Computed values

ωB97M-V/SMD//B3LYP-D4 with no outer waters gives the [AsO₂(C₂O₄)(OH)]²⁻ anion in water (distorted tetrahedral, singlet, ligand bound by 1 carboxyl O; ligand, in any protonation state: oxalate) a net atomic charge of arsenic from intrinsic atomic orbitals of 2.10 e, an intrinsic atomic orbital charge on the oxalate ligand of -1.54 e, a hydroxide ligand IAO charge of -0.43 e, a mean q_IAO per oxo ligand of -1.07 e and a max q_IAO(H) of 0.425 e.
ωB97M-V/SMD//B3LYP-D4 with no outer waters predicts that [AsO₂(C₆H₄O₂)]³⁻(aq) (trigonal pyramidal, singlet, ligand bound by 1 phenolic O; ligand, in any protonation state: catecholate) has a net atomic charge of arsenic from intrinsic atomic orbitals of 1.13 e, an IAO group charge of cat of -1.65 e and a mean q_IAO per oxo ligand of -1.24 e.